* Si0.5Ge0.5(100)-(2×1), with one F on each dimer atom, etch step (*Ge)SiF3 + HF(g) → *GeH + SiF4(g) (HF breaking the last Si-Ge back bond; once the site has reacted with 2 F2), at a site where one Si atom starts bonded to F at 1.56, F at 1.59, F at 1.59, Ge at 2.36 Å, 1.22 nm² cell: r²SCAN+rVV10 (remark: one random arrangement of the alloy; other bonds change too; the saddle covers only a later part of the step) silicon-fluorine distance in the transition-state geometry, for the bond that forms 1.84 Å, germanium-hydrogen distance in the transition-state geometry, for the bond that forms 1.88 Å, fluorine-hydrogen distance in the transition-state geometry, for the bond that breaks 1.12 Å, silicon-germanium distance in the transition-state geometry, for the bond that breaks 3.69 Å, lower bound on the imaginary-mode wavenumber of the transition state 359 cm-1
* Si(100)-(2×1):H with one H on each dimer atom, etch step (*Si)2(*SiH)SiF + HF(g) + NH3(g) → (*Si)2SiF2 + *SiH2 + NH3(g) (HF breaking the Si-Si dimer bond, with NH3 as the proton's relay), simulation cell with a 1.18 nm² cross-section parallel to the surface: r²SCAN+rVV10 (remark: the saddle covers only a later part of the step) silicon-fluorine distance in the transition-state geometry, for the bond that forms 1.65 Å, nitrogen-hydrogen distance in the transition-state geometry, for the bond that forms 1.02 Å, silicon-hydrogen distance in the transition-state geometry, for the bond that forms 2.28 Å, fluorine-hydrogen distance in the transition-state geometry, for the bond that breaks 1.87 Å, nitrogen-hydrogen distance in the transition-state geometry, for the bond that breaks 1.05 Å, Si–Si distance at the saddle point, bond broken by the reaction 3.07 Å
* amorphous SiO₂ slab carrying 4.1 F atoms per nm² of surface, etch step (*O)2SiF2 + HF(g) + HF(g) → (*O)SiF3 + *OH + HF(g) (HF breaking the Si-O back bond, with a second HF as the proton's relay), attack on the 1.61 Å bond of the Si with pre-reaction bonds to F (1.56, 1.58 Å) and O (1.60, 1.61 Å), in a cell of 1.45 nm²: r²SCAN+rVV10 (remark: one patch of a glass that a learned potential made; one site of one small amorphous model; the surface is metastable, as it has a lower form) Si-F distance at the transition state (a bond that the reaction forms) 1.88 Å, F-H distance at the transition state (a bond that the reaction forms) 1.12 Å, O-H distance at the transition state (a bond that the reaction forms) 1.20 Å, F-H distance at the transition state (a bond that the reaction breaks, shorter of two) 1.15 Å, F-H distance at the transition state (a bond that the reaction breaks, longer of two) 1.18 Å, silicon–oxygen separation in the transition state for the bond that breaks 1.74 Å